Task: estimate the ωB97M-V//ωB97X-D3(BJ) result for gaseous SiCl3(NHtBu) (name: (tert-butylamino)trichlorosilane) (remark: not checked against measurements).
Answer: IP_vert 9.46 eV, AIE 8.88 eV, adiabatic electron affinity (AEA) 0.19 eV and VDE (anion) 2.36 eV

Task: estimate the B2GP-PLYP-D3(BJ)//ωB97X-D3(BJ) result for gaseous GeH3(tBu) (name: (tert-butyl)germane) (remark: not checked against measurements).
Answer: IP_vert 9.71 eV and AIE 8.69 eV

Task: estimate the PBE0-D3(BJ)//ωB97X-D3(BJ) result for gaseous SiMe2(OEt) (name: ethoxodimethylsilicon) (remark: not checked against measurements).
Answer: IP_vert 7.17 eV, AIE 5.94 eV, EA_vert 0.22 eV, adiabatic electron affinity (AEA) 0.84 eV and VDE (anion) 1.47 eV

Task: estimate the ωB97M-V//ωB97X-D3(BJ) result for gaseous PH2(NEt2) (name: (diethylamino)phosphine) (remark: not checked against measurements).
Answer: IP_vert 8.46 eV and AIE 7.63 eV

Q: What does r²SCAN-D4//ωB97X-D3(BJ) give for gaseous GeF (name: fluorogermylidyne radical) (remark: not checked against measurements)?
A: The IP_vert is 7.72 eV, the AIE is 7.63 eV, the EA_vert is 1.05 eV, the adiabatic electron affinity (AEA) is 1.12 eV and the VDE (anion) is 1.21 eV.

Q: What does B2GP-PLYP-D3(BJ)//ωB97X-D3(BJ) give for gaseous MoMeCl4 (name: tetrachloro(methyl)molybdenum) (remark: not checked against measurements)?
A: The IP_vert is 8.56 eV, the AIE (cation rearranges) is 8.20 eV, the EA_vert is 3.09 eV, the adiabatic electron affinity (AEA) is 3.55 eV and the VDE (anion) is 3.71 eV.

Q: What does PBE0-D3(BJ)//ωB97X-D3(BJ) give for gaseous SnH(NH2)2 (name: diamidohydridotin) (remark: not checked against measurements)?
A: The IP_vert is 7.48 eV, the AIE is 6.65 eV, the EA_vert is 1.03 eV, the adiabatic electron affinity (AEA) is 1.75 eV and the VDE (anion) is 2.50 eV.

Q: What does PBE0-D3(BJ)//ωB97X-D3(BJ) give for gaseous TiCpCl (name: chloro(cyclopentadienyl)titanium) (remark: not checked against measurements)?
A: The IP_vert is 6.84 eV, the AIE is 6.74 eV and the EA_vert is 0.57 eV.

Task: estimate the r²SCAN-D4//ωB97X-D3(BJ) result for gaseous MoH2F (name: fluorodihydridomolybdenum) (remark: not checked against measurements).
Answer: IP_vert 9.09 eV, AIE (cation rearranges) 8.43 eV, EA_vert 0.70 eV, adiabatic electron affinity (AEA) 1.37 eV and VDE (anion) 2.16 eV

Q: What does r²SCAN-D4//ωB97X-D3(BJ) give for gaseous AlMe3 (name: trimethylaluminium (TMA)) (remark: this method's mean absolute error is over its lab check's limit)?
A: The IP_vert is 9.36 eV.

Task: estimate the CCSD(T)//ωB97X-D3(BJ) result for gaseous C(OH) (name: hydroxocarbon) (remark: not checked against measurements).
Answer: IP_vert 8.46 eV and AIE 7.94 eV

Q: What does r²SCAN-D4//ωB97X-D3(BJ) give for gaseous MoSCl2 (name: dichlorosulfidomolybdenum) (remark: not checked against measurements)?
A: The IP_vert is 8.76 eV, the AIE is 8.56 eV, the EA_vert is 2.07 eV, the adiabatic electron affinity (AEA) is 2.38 eV and the VDE (anion) is 2.51 eV.